First-principles data

crystal	functional	remark	barrier height from the adsorbed reactant to the transition state [eV]
SiI2OC(CH3)(CHC(CH3)(O))* → SiIOC(CH3)(CHC(CH3)(O))* + I* on the Ru/Si-terminated (110) surface of CsCl-type RuSi	r²SCAN+rVV10//rev-vdW-DF2	the same calculation in rev-vdW-DF2 missed its lab check	0.34